We ran ωB97M-V/SMD//B3LYP-D4 with no outer waters on the aqueous conversion of [Y(HO2)2(OH)(H2O)3] (distorted dodecahedral, singlet, ligand bound by 2 O and 2 OH, protonated at coordinated O ×2) to [Y(HO2)2(OH)(H2O)5] (capped square antiprismatic, singlet, ligand bound by 2 O and 1 OH, protonated at O and coordinated O) (balanced by liquid water; ligand, in any protonation state: peroxide) (remark: not checked against measurements) and found that its standard Gibbs energy change at 25 °C is 24.8 kJ/mol.
When adsorbed H2S on the distorted bare c-TaN(100) surface (coverage 0.65 per nm², intact) is calculated with r2SCAN+rVV10 (remark: the thin slab distorts; the surface is metastable, as it has a lower form; at best metastable, as a reacted form is lower in r2SCAN+rVV10), the shortest bond from adsorbate S to surface Ta is 2.63 Å and the largest change in S-H bond length on adsorption is 0.013 Å.
When the polar dissociation of an isolated BH2(PH3) molecule to BH(PH3)⁺ and H⁻ by electron impact is calculated with CCSD(T)//ωB97X-D3(BJ) (remark: not checked against measurements), the thermochemical threshold energy at 0 K is 10.46 eV.
We ran LAK on r2SCAN geometries on an O atom (bonded to 4 In; 2.46 Å from the defect) at an O vacancy holding two H (charge 0; as two H on metals; the missing O was bonded to 3 In; nearest metals In at 1.9 Å, In at 2.2 Å, In at 2.3 Å, Zn at 2.9 Å and Zn at 3.2 Å) in amorphous In-Ga-Zn oxide (In:Ga:Zn = 4:2:3) (remark: such values missed their lab check; a learned potential made the glass) and found that its quadrupole coupling C_Q of ¹⁷O is 3.09 MHz.
We ran PBEsol on HSE06 geometries on a Hf monovacancy paired with a Si substitutional on Hf in monoclinic hafnium oxide (space group No. 14) (charge -3, spin 1/2, about C1 symmetry, nucleus: Hf with 7 O at 2.04 to 2.24 Å, 2.21 Å from the atom with the most spin) and found that its net spin on the atom (in its Voronoi cell) is -0.009 electrons.
We ran scalar-relativistic Hartree-Fock on an isolated pair of neutral Tc and Ta atoms (lowest electronic state found, relative to the separate atoms) (remark: not checked against measurements) and found that its interaction energy (0.35 Å apart) is 10480.6 eV, its interaction energy (0.4 Å apart) is 7172.6 eV, its interaction energy (0.45 Å apart) is 5009.9 eV, its interaction energy (0.5 Å apart) is 3515.9 eV, its interaction energy (0.6 Å apart) is 1855.9 eV and its interaction energy (0.7 Å apart) is 1055.4 eV.
We ran r2SCAN-D4//ωB97X-D3(BJ) on GaH2(NH2) → GaH(NH2) + H (gas phase) (remark: not checked against measurements) and found that its bond dissociation energy at 0 K is 3.37 eV.
We ran RPBE ΔSCF on r2SCAN+rVV10 geometries on a Cl atom (bonded to 3 Ru of the surface) of reacted ClF3 (split into Cl (on Ru) and 3 × F (on Ru)) on 0.25 ML O(hcp)/Ru(0001)-(2×2) (coverage 0.99 per nm²) (remark: its lab check passed, but had no case like this; other products may be lower) and found that its core-level Cl 2p3/2 binding energy (from the Fermi level, calibrated to one measured line) is 198.61 eV.
When the MoOS⁺ + O dissociation pathway of isolated MoO2S⁺ is calculated with ωB97M-V//ωB97X-D3(BJ) (remark: not checked against measurements), the dissociation energy at 0 K is 4.44 eV.
We ran PBEsol on H(i) diffusion in zinc-blende Si0.5Ge0.5 (space group No. 216) (an ordered alloy, path: the lowest for long-range travel, charge +1) (remark: not checked against measurements) and found that its lowest principal value of the saddle's elastic dipole less the ground state's orientation average (positive if it expands the crystal) is -3.8 eV, its middle principal value of the saddle's elastic dipole less the ground state's orientation average (positive if it expands the crystal) is -3.5 eV and its highest principal value of the saddle's elastic dipole less the ground state's orientation average (positive if it expands the crystal) is -1.6 eV.
When a surface N atom (bonded to 3 Al, and to Al of the adsorbate; 1.7 Å below the adsorbate-free surface's top heavy atom) beside the adsorbed product of the step N-H* + AlEt3 → N-AlEt2* + C2H6 on AlN(10-10) with one NH2 on each surface Al atom and one H on each surface N atom (coverage 1.08 per nm²) is calculated with r2SCAN on r2SCAN+rVV10 geometries (remark: the product may have lower forms), the Bader charge of N (ground state) is -2.41 e and the Bader charge of N (with the core hole, counting its charge) is -1.78 e.
We ran PBEsol on Be-substituted rocksalt MgO (1 Be_Mg per 16-f.u. cell) ((111) film at +1% biaxial strain, space group Cm, pseudocubic axes a ≤ b ≤ c, single domain at 0 K and fixed strain) (remark: the same calculation in r2SCAN+rVV10 missed its lab check; r2SCAN+rVV10 misses the rise in permittivity seen in real (Be,Mg)O films) and found that its lowest principal static permittivity is 10.5, its middle principal static permittivity is 10.6 and its highest principal static permittivity is 11.2.
When the gas-phase reaction In(thd)3 → In(thd)2 + thd (thd: 2,2,6,6-tetramethyl-3,5-heptanedionato) is calculated with ωB97M(2)//PBE0-D3(BJ) (remark: not checked against measurements), the bond dissociation enthalpy at 298 K is 399.4 kJ/mol.
When Si3Ge (P-4m2) with Te on 2.08% of the Si sites (7.5×10²⁰ cm⁻³) (ordered alloy, periodic array of neutral dopants, site beside 2 Si and 2 Ge, at the undoped r2SCAN lattice, site symmetry mm2, no spin-orbit coupling) is calculated with TASK on r2SCAN geometries (remark: not checked against measurements; another form is close in energy, and other methods may prefer it), the Fermi level above the conduction band edge (undoped host with as many electrons in rigid bands) is 0.611 eV and the density of states at the Fermi level (undoped host with as many electrons in rigid bands) is 6.1e+21 per eV per cm³.
We ran r²SCAN on He interstitial at the (111) coherent twin boundary in carbon (space group No. 227) (charge 0) and found that its Bader charge of He (on the lowest site in the fault) is -0.06 e, its distance from He to its nearest atom (on the lowest site in the fault) is 1.7 Å, its Bader charge of He (far from the fault) is -0.08 e, its distance from He to its nearest atom (far from the fault) is 1.6 Å and its relaxation volume (far from the fault) is 4.3 Å³.
When an As atom (bonded to 1 Al at 2.43 Å, 1 Ga at 2.44 Å and 1 In at 2.61 Å; 4.5 Å from the defect's centre; 1.0 Å into the In0.5Ga0.5As from the interface) at an As dangling bond (backed by one Al, one Ga and one In) (charge -1; 0.8 Å into the In0.5Ga0.5As from the interface) in a stack of Al2O3/As-terminated In0.5Ga0.5As(001) is calculated with r2SCAN ΔSCF on HSE06 geometries (remark: atoms' shifts narrowly missed their lab check; one small model of the interface; the alloy is an ordered stand-in), the core-level As 3d binding-energy shift (relative to the mean line inside the In0.5Ga0.5As without the defect) is -0.88 eV.